We ran r²SCAN+SOC on the neutral Bi$_{\mathrm{P}}$ defect in CaMg$_2$PBi (P3m1, no. 156) (45-atom simulation cell, with respect to the elemental phases) (remark: doubtful: it includes the strain energy of another functional's geometry) and found that its formation energy is 1.08 eV. When the neutral V$_{\mathrm{Au}}$ defect in Ti$_3$AuC (Cmcm, no. 63) (30-atom simulation cell, with respect to the elemental phases) is calculated with r²SCAN+SOC (remark: doubtful: it includes the strain energy of another functional's geometry), the formation energy is 2.77 eV. When the neutral V$_{\mathrm{Cs}}$ defect in Cs$_2$PdH$_2$ (Pnnm, no. 58) (30-atom simulation cell, with respect to the elemental phases) is calculated with BLYP (remark: doubtful: it includes the strain energy of another functional's geometry), the formation energy is 2.46 eV. When the neutral V$_{\mathrm{Al}}$ defect in TiAgCuAl (P4mm, no. 99) (32-atom simulation cell, with respect to the elemental phases) is calculated with r²SCAN (remark: doubtful), the formation energy is 2.87 eV. When the neutral V$_{\mathrm{Sn}}$ defect (site 2 of 3) in Sn$_5$Ge$_{11}$ (P$\bar{4}$m2, no. 115) (32-atom host supercell, Sn-rich regime) is calculated with MACE-MPA-0 (machine-learned potential), the formation energy is 1.55 eV. When the neutral V$_{\mathrm{In}}$ defect in InAl$_2$BN$_4$ (P$\bar{4}$2m, no. 111) (32-atom simulation cell, with respect to the elemental phases) is calculated with HSE06, the formation energy is 4.23 eV. We ran optB88-vdW on the neutral Ni$_{\mathrm{i}}$ defect in Ir$_3$PtNi$_4$Si$_8$ (Pm, no. 6) (32-atom simulation cell, with respect to the elemental phases) (remark: doubtful: it includes the strain energy of another functional's geometry) and found that its formation energy is 0.94 eV. When a neutral Se vacancy (next to 3 Pt) in TaPtS2Se2 (P3m1) (24-atom cell, from the pure elements) is calculated with vdW-DF3-opt2 (remark: doubtful: it includes the strain energy of another functional's geometry), the formation energy is 1.57 eV. We ran SOGGA on the neutral V$_{\mathrm{Pt}}$ defect (next to 12 Pt) in Pt$_7$Al (Fm$\bar{3}$m, no. 225) (32-atom host supercell, Al-rich regime) and found that its formation energy is 1.24 eV. When the neutral V$_{\mathrm{Ti}}$ defect in CdTiO$_3$ (Pmc2$_1$, no. 26) (40-atom simulation cell, with respect to the elemental phases) is calculated with LDA (remark: doubtful: it includes the strain energy of another functional's geometry), the formation energy is 15.78 eV. We ran AM05 on a neutral Cu-on-Pd antisite (site 5 of 5) in TaPd14Cu (P4/mmm) (32-atom cell, from the pure elements) (remark: doubtful: it includes the strain energy of another functional's geometry) and found that its formation energy is 0.12 eV. When the neutral V$_{\mathrm{Sn}}$ defect (site 4 of 4) in Sn$_4$Ge$_{11}$Si (P3m1, no. 156) (48-atom simulation cell, with respect to the elemental phases) is calculated with HSE06 (remark: doubtful: it includes the strain energy of another functional's geometry), the formation energy is 0.01 eV. We ran PET-OMat-S (machine-learned potential) on the neutral Rh$_{\mathrm{Mo}}$ defect in MgMoRh$_2$ (P4/mmm, no. 123) (32-atom simulation cell, with respect to the elemental phases) and found that its formation energy is 0.16 eV. We ran PET-OMat-S+D3(BJ) (machine-learned potential) on the neutral V$_{\mathrm{As}}$ defect (site 1 of 2) in B$_5$P$_2$As$_2$Sb (R3m, no. 160) (30-atom simulation cell, with respect to the elemental phases) and found that its formation energy is 5.82 eV. We ran MS-B86bl on the neutral V$_{\mathrm{Pt}}$ defect in Zr$_3$Pt$_4$Sb$_4$ (I$\bar{4}$2m, no. 121) (33-atom simulation cell, with respect to the elemental phases) (remark: doubtful: it includes the strain energy of another functional's geometry) and found that its formation energy is 2.56 eV. When a neutral Ga interstitial in In6GaBi (P4/mmm) (32-atom cell, from the pure elements) is calculated with MS0 (remark: doubtful: it includes the strain energy of another functional's geometry), the formation energy is 0.25 eV. When the neutral S$_{\mathrm{As}}$ defect in a sheet of MnAsS$_4$ (36-atom simulation cell, with respect to the elemental phases) is calculated with MACE-MPA-0 (machine-learned potential), the formation energy is 1.42 eV. When the neutral O$_{\mathrm{i}}$ defect in Ti$_3$SiN$_2$ (P6$_3$/mmc, no. 194) (48-atom simulation cell, with respect to the elemental phases) is calculated with r²SCAN+rVV10, the formation energy is -2.46 eV. We ran r²SCAN-L on the neutral Si$_{\mathrm{Mo}}$ defect in NbWMo$_2$Si$_8$ (I4/mmm, no. 139) (24-atom simulation cell, with respect to the elemental phases) and found that its formation energy is 5.06 eV. We ran vdW-DF2 on the neutral V$_{\mathrm{Al}}$ defect (next to 2 As and 2 P) in Al$_4$PAs$_2$Sb (Amm2, no. 38) (32-atom simulation cell, with respect to the elemental phases) (remark: doubtful: it includes the strain energy of another functional's geometry) and found that its formation energy is 3.86 eV. We ran HSE06 on the neutral V$_{\mathrm{In}}$ defect (next to 4 Ag and 4 In) in Sr$_3$Ag$_8$In$_3$ (C2/m, no. 12) (28-atom simulation cell, with respect to the elemental phases) (remark: doubtful: it includes the strain energy of another functional's geometry) and found that its formation energy is 0.77 eV. We ran PBEsol on a neutral Li vacancy (4-fold site) in Li2SO4 (Cmcm) (42-atom cell, from the pure elements) and found that its formation energy is 5.07 eV. We ran OFR2 on the neutral V$_{\mathrm{Ti}}$ defect (7-fold site) in Zr$_3$Ti$_4$NiSi$_8$ (Pm, no. 6) (32-atom simulation cell, with respect to the elemental phases) (remark: doubtful: it includes the strain energy of another functional's geometry) and found that its formation energy is 3.26 eV. When the neutral Sr$_{\mathrm{Ga}}$ defect in Sr$_3$GaO (Pm$\bar{3}$m, no. 221) (40-atom simulation cell, with respect to the elemental phases) is calculated with r²SCAN (remark: doubtful), the formation energy is 2.88 eV. We ran LDA on the neutral V$_{\mathrm{Sn}}$ defect (site 2 of 3) in Sn$_3$Ge$_{11}$Si$_2$ (P3m1, no. 156) (48-atom simulation cell, with respect to the elemental phases) (remark: doubtful: it includes the strain energy of another functional's geometry) and found that its formation energy is 2.20 eV. When the neutral V$_{\mathrm{Cu}}$ defect in MgSc$_4$PtCu$_2$ (R$\bar{3}$m, no. 166) (32-atom simulation cell, with respect to the elemental phases) is calculated with r²SCAN, the formation energy is 1.29 eV. When the neutral V$_{\mathrm{Pd}}$ defect (site 3 of 3) in Pd$_7$B$_3$ (P6$_3$mc, no. 186) (40-atom host supercell, Pd-rich regime) is calculated with PET-MAD-S 1.6 (machine-learned potential), the formation energy is 1.50 eV. We ran r²SCAN+D4 on the neutral Ga$_{\mathrm{Sb}}$ defect (site 3 of 5) in Ga$_5$Al$_3$Sb$_8$ (Amm2, no. 38) (32-atom simulation cell, with respect to the elemental phases) and found that its formation energy is 1.92 eV. We ran HSE06 on a neutral Cu interstitial in SrCa2CuF8 (P-1) (36-atom cell, from the pure elements) (remark: doubtful: it includes the strain energy of another functional's geometry) and found that its formation energy is 2.59 eV. We ran r²SCAN on a neutral P-on-N antisite (site 5 of 5) in Ga5AlN5P (Cm) (36-atom cell, from the pure elements) and found that its formation energy is 2.32 eV. When the neutral V$_{\mathrm{Ni}}$ defect in MnNi$_2$Zn (Fm$\bar{3}$m, no. 225) (32-atom simulation cell, with respect to the elemental phases) is calculated with PET-OMat-S (machine-learned potential), the formation energy is 1.09 eV. When a neutral Se vacancy (next to 1 Sn and 2 Ti) in a sheet of ZrTi2SnSe8 (24-atom cell, from the pure elements) is calculated with LAK (remark: doubtful: it includes the strain energy of another functional's geometry), the formation energy is 0.85 eV.